First-principles data

Compound, Symmetry, System, experimental value, Functional, Result
monoclinic Ru₄Cu₃Al₃, C2/m, "(001) biaxial strain, ε = -1.5%", -, DFT-r2SCAN, electronic DOS in a window of about ±0.2 eV centered on the Fermi energy 0.687 states/eV per atom; strain energy 3.440 meV per atom; average in-plane stress (tensile positive) -2.842 GPa
WMoN2, P-3m1, -0.5% biaxial strain in the (0001) plane, -, DFT-r2SCAN, electronic DOS in a window of about ±0.2 eV centered on the Fermi energy 0.430 states/eV per atom; ⟨vF⟩ 7.509 10⁵ m/s
cubic RuRhAl₂, Fm3̄m, -, -, DFT-r2SCAN, electronic DOS in a window of about ±0.2 eV centered on the Fermi energy 0.255 states/eV per atom; ⟨vF⟩ 9.009 10⁵ m/s; ΔE relative to P2/m -5.65 meV per atom
hexagonal TiMoTe₄, P6̄m2, under +1.5% shear between [112̄0] and [0001], -, DFT (LDA), electronic DOS in a window of about ±0.2 eV centered on the Fermi energy 0.359 states/eV per atom; strain energy 0.342 meV per atom; shearing stress (τ) 0.288 GPa
monoclinic Ru₄Ir, Cm, uniaxial strain ε = +3% along [010], -, RPBE, electronic DOS in a window of about ±0.2 eV centered on the Fermi energy 0.799 states/eV per atom
monoclinic PdPtSi₂, P2₁/m, -, -, DFT-PBEsol, electronic DOS in a window of about ±0.2 eV centered on the Fermi energy 0.266 states/eV per atom
rock-salt TiN, Fm-3m, -, "shear modulus = 173 GPa (Brillouin scattering), Young's modulus = 440 GPa, C11 = 625 GPa (cubic), C12 = 165 GPa (cubic)", DFT-PBE, electronic DOS in a window of about ±0.2 eV centered on the Fermi energy 0.424 states/eV per atom; ⟨vF⟩ 7.058 10⁵ m/s; GH 184.3 GPa; polycrystalline Young's modulus (Hill) 452.4 GPa; C11 574.4 GPa; C12 127.7 GPa
monoclinic ordered Nb₀.₂₅Ta₀.₇₅P, Pm, uniaxial strain ε = -2.4% along [100], -, DFT-PBEsol, "electronic DOS in a window of about ±0.2 eV centered on the Fermi energy 0.315 states/eV per atom; strain energy 5.724 meV per atom; uniaxial stress (+ tensile, − compressive) -5.140 GPa"